{"formula": "MoRh", "sg": "P4/mmm", "case": "(110) surface, 9.6 Å thin film", "xc": "r2SCAN+SOC", "N(E) within ~0.2 eV of E_F [states/eV per atom]": 0.929}
{"formula": "Zr2Sn2S3Se5", "sg": "P3m1", "xc": "HISS", "theoretical largest energy gap near the Fermi level [eV]": 1.328, "theoretical energy separation between the highest filled and lowest empty states [eV]": 1.328}
{"formula": "CuHg2BSe4", "sg": "I-4", "case": "Al_{B}, 1 in every 5 substituted", "xc": "DFT-r2SCAN", "energy of substitution [eV]": -2.21}
{"formula": "NaHCN2", "sg": "Pbcm", "case": "Ga_{C}, 1 in every 8 substituted", "xc": "DFT-HSE06", "theoretical largest energy gap near the Fermi level [eV]": 2.349, "theoretical energy separation between the highest filled and lowest empty states [eV]": 2.349, "total magnetization of the cell [μB]": 1, "largest local magnetic moment (spin contribution) [μB]": 0.618}
{"formula": "Ag2Te3S", "sg": "Cc", "case": "(010) surface, 18.1 Å film", "xc": "BEEF-vdW", "electron affinity χ [eV]": 4.46}
{"formula": "Pb4Sn3S6Se", "sg": "Cm", "case": "Cd substituting for Pb (site 1 of 4), 1 in 12", "xc": "HSEsol+SOC", "theoretical largest energy gap near the Fermi level [eV]": 0.212, "theoretical energy separation between the highest filled and lowest empty states [eV]": 0.212}
{"formula": "chalcopyrite copper indium disulfide", "sg": "I-42d", "case": "As_{S}, 1 in every 16 substituted", "xc": "DFT-PBEsol", "theoretical energy separation between the highest filled and lowest empty states [eV]": 0.000}
{"formula": "CsCuF3", "sg": "P4/mbm", "xc": "DFT-HSE06", "theoretical E_g [eV]": 3.73}
{"formula": "Ca2LaYAl4Si4", "sg": "C2/m", "xc": "DFT-HSE06", "E_form [eV/atom]": -0.51}
{"formula": "SrBeAsH", "sg": "P4/nmm", "case": "neutral V_{Sr}, supercell size: 32 atoms", "xc": "LAK", "theoretical largest energy gap near the Fermi level [eV]": 1.709, "theoretical energy separation between the highest filled and lowest empty states [eV]": 0.000}
{"formula": "Pd2CuSn", "sg": "P4/mmm", "case": "Bi_{Sn}, 1 in every 8 substituted", "xc": "DFT-PBEsol", "remark": "doubtful", "energy of substitution [eV]": 1.36}
{"formula": "Sb4S3Te3", "sg": "P2/m", "xc": "rVV10", "E_form [eV/atom]": -0.20}